Q: What does PET-OMat-S (machine-learned potential) give for PtAl4 in Ccce?
A: The volume is 18 Å³ per atom.

Task: estimate the PET-OMAD-S (machine-learned potential) result for Cd₅PbSe₆ in P3̄m1.
Answer: ΔHf -0.5 eV per atom

Task: estimate the PET-OMAD-S (machine-learned potential) result for SrCaTa2O6 in Imm2 (-2.4% biaxial strain in the (001) plane).
Answer: strain energy per atom 11.49 meV per atom and average in-plane normal stress (+ tensile, − compressive) -6.354 GPa

Task: estimate the RPBE+D3 result for MgCdZn₂Te₄ in Pm.
Answer: ΔHf -0.5 eV per atom

Q: What does GGA-PBEsol give for HfTiNbN3 in I4mm (+0.5% uniaxial strain along [110])?
A: The unit-cell edge length a is 3.104 Å, the lattice parameter c is 13.16 Å, the crystal density is 9.461 g/cm3, the mean nearest-neighbour (NN) spacing is 2.124 Å, the minimum distance from N to its nearest neighbors is 2.091 Å and the largest N–ligand distance in the first coordination shell is 2.328 Å.

Q: What does LDA give for PbSrRu2O6 in Amm2?
A: The ΔHf is -1.8 eV per atom.

Task: estimate the HSE06@PBE result for Li8HfO6 in R-3 (at 6 GPa).
Answer: theoretical band gap Eg 7.4 eV

Q: What does r²SCAN give for LiCr₃O₈ in Pnnm ([001] axis strained uniaxially by -1%) (remark: not the ground state)?
A: The largest Cr–ligand distance in the first coordination shell is 1.964 Å and the mean transverse strain ε_trans is 0.392 %.

Q: What does GGA-PBE give for Al₄GeSiS₁₀ in Pmn2₁ (ε_biax = +0.8% in the (001) plane)?
A: The volume is 22 Å³ per atom.

Q: What does MACE-MPA-0 (machine-learned potential) give for SnSrHf₂O₆ in Pmm2 (remark: without LO-TO splitting)?
A: The maximum zone-center phonon frequency (no LO-TO splitting) is 735 cm⁻¹.

Q: What does GGA-PBE give for ScRuNi₂O₆ in R3 (with the lattice vectors of ScRuFe₂O₆)?
A: The mean nearest-neighbour (NN) spacing is 2.004 Å.

Q: What does LDA give for CdGeN₂ in P3m1 (ε_biax = +1% in the (101̄0) plane)?
A: The theoretical band gap Eg is 0.0 eV.